DFT results

[GLLB-SC] SnGeSi2O8 [P1] (remark: doubtful): hole mass (harmonic mean over directions) = 3.726 m_e
[r2SCAN+rVV10] ordered SnS0.5Se1.5 [P2/m, #10]: hole mass (harmonic mean over directions) = 0.657 m_e
[GGA-PBEsol] ordered Zr0.5Ti0.5O2 [Cm, #8], under biaxial strain of +2% in the (001) plane: hole mass (harmonic mean over directions) = 1.536 m_e, energy relative to the unstrained cell = 6.906 meV/atom, mean in-plane stress, positive in tension = 4.361 GPa
[LDA] lithium metathioborate [P3m1, #156], +1% strain applied along the [0001] axis: hole mass (harmonic mean over directions) = 0.871 m_e, energy relative to the unstrained cell = 0.486 meV/atom, uniaxial stress, positive in tension = 1.238 GPa
[LDA] ordered Sn0.5Si0.5O2 [C2221, #20]: hole mass (harmonic mean over directions) = 2.788 m_e, highest zone-centre vibration of the computed cell = 1040 cm⁻¹
[GGA-PBE] GeSi2N4 [Cc], -2% biaxial strain in the (001) plane (remark: doubtful): hole mass (harmonic mean over directions) = 1.329 m_e
[LDA] ordered Mo0.75W0.25Se2 [Imm2, #44]: hole mass (harmonic mean over directions) = 0.901 m_e
[GGA-PBE] indium aluminum phosphide (InAl2P3) [Cmc21, #36], under biaxial strain of -1.5% in the (001) plane: hole mass (harmonic mean over directions) = 0.366 m_e, energy relative to the unstrained cell = 5.372 meV/atom, mean in-plane stress, positive in tension = -2.594 GPa
[PW91] Ba2F12GePb [C2/m, #12], -4.5% strain applied along the [010] axis: hole mass (harmonic mean over directions) = 3.944 m_e, energy relative to the unstrained cell = 4.460 meV/atom, uniaxial stress, positive in tension = -1.649 GPa
[GGA-PBEsol] Ge2NOP [Cc, #9], under biaxial strain of +3.6% in the (001) plane (remark: doubtful): hole mass (harmonic mean over directions) = 1.209 m_e
[GGA-PBE] ordered LiTa0.5Nb0.5O3 [R-3, #148], +1.5% strain along the [0001] axis, no transverse cell relaxation: hole mass (harmonic mean over directions) = 1.937 m_e, energy relative to the unstrained cell = 1.837 meV/atom, uniaxial stress, positive in tension = 4.093 GPa
[GGA-PBEsol] barium zirconium titanium oxide (Ba3ZrTi2O9) [Cmm2, #35], under biaxial strain of +0.8% in the (100) plane (remark: doubtful): hole mass (harmonic mean over directions) = 1.198 m_e
[GGA-PBEsol] ordered SnS1.25Se0.75 [R3m, #160], -2.25% strain applied along the [1-100] axis (remark: doubtful): hole mass (harmonic mean over directions) = 0.631 m_e
[LDA] potassium lanthanum titanium oxide (KLaTi2O6) [P4/mmm, #123], under biaxial strain of -3% in the (100) plane (remark: doubtful): hole mass (harmonic mean over directions) = 1.287 m_e
[GGA-PBEsol] anatase-type zirconium dioxide (remark: doubtful): hole mass (harmonic mean over directions) = 1.184 m_e
[GGA-PBEsol] lanthanum yttrium aluminum oxide (LaYAl2O6) [P-3m1, #164]: hole mass (harmonic mean over directions) = 1.661 m_e, shear modulus (Hill average) = 64.65 GPa, Young's modulus (Hill average) = 171.9 GPa, elastic constant C11 = 210.9 GPa, elastic constant C12 = 129.2 GPa